DFT results

According to transition-state theory on optB88-vdW//r2SCAN+rVV10, tricarbonyl(2,3-dimethylbutadiene)ruthenium adsorbed on a full inhibitor layer of butanal (bound by butanal → C4H7O* + ½ H2; 3.8 per nm²) on bare ruthenium(0001) (surface cell area 1.57 nm², p = 10 Pa) (remark: not checked against measurements; with estimated vibrations) has a log10 of the fractional coverage of physisorbed or chemisorbed intact molecules in equilibrium with the gas at 250 °C, not counting reactions of -8.1. According to transition-state theory on rev-vdW-DF2//r2SCAN+rVV10, RuO4 adsorbed on a full inhibitor layer of 1,3-dimethylimidazol-2-ylidene (bound by IMe → C5H7N2* + ½ H2; 3.4 per nm²) on bare copper(111) (surface cell area 1.48 nm², p = 10 Pa) (remark: not checked against measurements; the inhibitors move aside, over an unknown barrier; with estimated vibrations) has a log10 of the fractional coverage of physisorbed or chemisorbed intact molecules in equilibrium with the gas at 250 °C, not counting reactions of 0.0. According to transition-state theory on ωB97M-V//r2SCAN+rVV10, tetrakis(dimethylamido)hafnium adsorbed on a-Si3N4 with an areal density of 4.3 per nm² for NH2 and 4.3 per nm² for NH (surface cell area 1.16 nm², p = 10 Pa) (remark: not checked against measurements; one patch of a glass that a learned potential made; the adsorbed molecule has a nearly broken bond; the slab has a lower form) has a log10 of the fractional coverage of physisorbed or chemisorbed intact molecules in equilibrium with the gas at 250 °C, not counting reactions of -6.9. According to transition-state theory on rev-vdW-DF2//r2SCAN+rVV10, MoCl5 adsorbed on a full inhibitor layer of HCOOH (bound by HCOOH + OH* → CHO2* + H2O; 4.1 per nm²) on a-SiO2 with an OH site density of 4.1 sites/nm² (surface cell area 1.45 nm², p = 10 Pa) (remark: not checked against measurements; one patch of a glass that a learned potential made; the slab has a lower form; with estimated vibrations) has a log10 of the fractional coverage of physisorbed or chemisorbed intact molecules in equilibrium with the gas at 400 °C, not counting reactions of -7.9. According to transition-state theory on r2SCAN+rVV10, MoF6 adsorbed on a full inhibitor layer of trimethoxy(propyl)silane (bound by Si(nPr)(OMe)3 → SiC5H13O2* + CH2O* + ½ H2; 2.0 per nm²), less one molecule per cell, on bare W(110) (1.48 nm² cell, gas at 10 Pa) (remark: not checked against measurements; the reference layer relaxed to a lower form; with estimated vibrations) has a log10 of the fractional coverage of physisorbed or chemisorbed intact molecules in equilibrium with the gas at 400 °C, not counting reactions of 0.0. According to transition-state theory on r2SCAN+rVV10, HfCl4 adsorbed on a full inhibitor layer of butylphosphonic acid (bound by BuPO3H2 → PC4H10O3* + ½ H2; 5.9 per nm²), less one molecule per cell, on bare molybdenum(110) (surface cell area 1.54 nm², p = 10 Pa) (remark: not checked against measurements; the reference layer relaxed to a lower form; with estimated vibrations) has a log10 of the fractional coverage of physisorbed or chemisorbed intact molecules in equilibrium with the gas at 250 °C, not counting reactions of -9.6. According to transition-state theory on HSE06-D3(BJ)//r2SCAN+rVV10, WF6 adsorbed on a full inhibitor layer of aniline (bound by aniline + OH* → C6H6N* + H2O; 4.5 per nm²) on a-Al2O3 with an OH site density of 7.2 sites/nm² (surface cell area 1.11 nm², p = 10 Pa) (remark: not checked against measurements; one patch of a glass that a learned potential made; the slab has a lower form; with estimated vibrations) has a log10 of the fractional coverage of physisorbed or chemisorbed intact molecules in equilibrium with the gas at 400 °C, not counting reactions of -10.3. According to transition-state theory on rev-vdW-DF2//r2SCAN+rVV10, bis(ethylcyclopentadienyl)ruthenium adsorbed on a full inhibitor layer of trimethoxy(propyl)silane (bound by Si(nPr)(OMe)3 + H* → SiC5H13O2* + CH4O; 1.8 per nm²) on TiN(111) with a full monolayer of O at the next-layer N lattice sites and 1/3 ML H bonded to O (surface cell area 1.62 nm², p = 10 Pa) (remark: not checked against measurements; with estimated vibrations) has a log10 of the fractional coverage of physisorbed or chemisorbed intact molecules in equilibrium with the gas at 250 °C, not counting reactions of -8.5. According to transition-state theory on r2SCAN+rVV10, tetrakis(ethylmethylamido)hafnium adsorbed on a full inhibitor layer of (dimethylamino)trimethylsilane (bound by SiMe3(NMe2) + H* → SiC3H9* + C2H7N; 2.5 per nm²), less one molecule per cell, on a-HfO2 with an OH site density of 6.7 sites/nm² (surface cell area 1.19 nm², p = 10 Pa) (remark: not checked against measurements; crowded by its periodic images; one patch of a glass that a learned potential made; with estimated vibrations) has a log10 of the fractional coverage of physisorbed or chemisorbed intact molecules in equilibrium with the gas at 250 °C, not counting reactions of -5.8.